F-type Sm2Si2O7: theory against experiment

### Density
| source | value | notes |
|---|---|---|
| DFT-r2SCAN | 5.24 g/cm³ | calculated |
| lab | 5.26 g/cm³ | type F (triclinic), powder, X-ray density |